DFT results

Q: What does DFT (LDA) give for the (100) surface of CaNi3Sb2 in C2/m (7.1 Å film)?
A: The mean density of states in a window of roughly ±0.2 eV centred on EF is 0.848 states/eV per atom.